First-principles data

Q: What does PBEsol give for InAl4N5 [Imm2]?
A: The mean electron mass is 0.28 electron masses.

Q: What does HSE06 give for monoclinic SnHgAg₂Se₃S [Cm]?
A: The mean electron mass is 0.08 electron masses.

Task: estimate the r²SCAN result for orthorhombic PdNa₂S₂ [Immm] (remark: doubtful).
Answer: mean electron mass 0.43 electron masses

Task: estimate the LDA result for monoclinic SnHfS₄ [C2/c].
Answer: mean electron mass 0.60 electron masses

Task: estimate the HSE06 result for orthorhombic ZnHg₂BeTe₄ [Pmm2].
Answer: mean electron mass 0.09 electron masses

Q: What does MS2 give for tetragonal Al₂SiTe [I4̄2d] (remark: doubtful)?
A: The mean electron mass is 0.34 electron masses.

Q: What does PBEsol give for trigonal CdYCsCl₆ [P312]?
A: The mean electron mass is 0.75 electron masses.

Q: What does SOGGA give for cubic GaPdZrLi [F4̄3m]?
A: The mean electron mass is 1.17 electron masses.

Task: estimate the r²SCAN result for CdAlAsO [Pca21].
Answer: mean electron mass 0.14 electron masses

Task: estimate the LDA result for Ca4PCl5 [C2/m].
Answer: mean electron mass 0.47 electron masses

Task: estimate the WC result for orthorhombic Rb₂Cs₂Br₃I [Cmmm].
Answer: mean electron mass 0.37 electron masses

Q: What does LAK give for orthorhombic SnSi₅ [Imm2] (remark: doubtful)?
A: The mean electron mass is 0.28 electron masses.

Q: What does HISS give for rhombohedral InFrSe₂ [R3̄m]?
A: The mean electron mass is 0.15 electron masses.

Q: What does BLYP give for orthorhombic NbCs₃O₄ [Imm2]?
A: The mean electron mass is 0.55 electron masses.

Q: What does vdW-DF give for orthorhombic InBNAs [Amm2]?
A: The mean electron mass is 0.24 electron masses.

Q: What does PBEsol give for tetragonal Mo₂CaSrO₈ [I4̄]?
A: The mean electron mass is 2.65 electron masses.